First-principles data

Task: estimate the VASP (PBE) and PyCCE result for the negatively charged NV center with Ge at a side site in 3C-SiC containing 2.4% ¹³C and 4.7% ²⁹Si at a strain of (−2%, −2%, 0%).
Answer: isotropic part of the ¹³C hyperfine tensor at C1 66.1 MHz, number of nuclear memory qubits per defect 0.607, T2* (Ramsey) 1.66 µs and spin–spin relaxation time T2 (Hahn echo) 1.12 ms

Q: What does VASP (PBE) and PyCCE give for the NV⁻ center in diamond with two Ge atoms at cap sites and 0.57% ¹³C under (−1, +2, +2)% strain?
A: The isotropic part of the ¹³C hyperfine tensor at C1 is 98.0 MHz, the number of nuclear memory qubits per defect is 0.174, the T2* (Ramsey) is 4.25 µs and the spin–spin relaxation time T2 (Hahn echo) is 1.70 ms.

Q: What does VASP (PBE) and PyCCE give for VV⁰ in 3C-SiC with side C at (−1, −1, 0)% strain, 2.2% ¹³C and 0.8% ²⁹Si?
A: The isotropic part of the ¹³C hyperfine tensor at C1 is 47.5 MHz, the number of nuclear memory qubits per defect is 0.353 and the T2* (Ramsey) is 2.59 µs.